First-principles data

orthorhombic ordered GeSe$_{0.5}$S$_{0.5}$ in #26
functional: the Bethe-Salpeter equation for an X-ray absorption spectrum (on r2SCAN's bands)
cross-section at the first peak of the S K edge by the Bethe-Salpeter equation: 0.34 Mb

monoclinic NaSbS$_{2}$ (sodium metathioantimonite) in #15
functional: the Bethe-Salpeter equation for an X-ray absorption spectrum (on r2SCAN's bands)
cross-section at the first peak of the S K edge by the Bethe-Salpeter equation: 0.28 Mb

HgZn2S3 in Fdd2
functional: the Bethe-Salpeter equation for an X-ray absorption spectrum (on r2SCAN's bands)
cross-section at the first peak of the S K edge by the Bethe-Salpeter equation: 0.25 Mb

Cu3PS4 in Pmn21
functional: the Bethe-Salpeter equation for an X-ray absorption spectrum (on r2SCAN's bands)
remark: at one of S's 3 sites
cross-section at the first peak of the S K edge by the Bethe-Salpeter equation: 0.25 Mb

Sm3CuSiS7 in P63, element: S, site: S3
functional: the Bethe-Salpeter equation for an X-ray absorption spectrum (on r2SCAN's bands)
remark: at one of S's 3 sites
cross-section at the first peak of the S K edge by the Bethe-Salpeter equation: 0.23 Mb

monoclinic ordered AgTe$_{0.5}$S$_{1.5}$ in #9
functional: the Bethe-Salpeter equation for an X-ray absorption spectrum (on r2SCAN's bands)
remark: at one of S's 3 sites
cross-section at the first peak of the S K edge by the Bethe-Salpeter equation: 0.26 Mb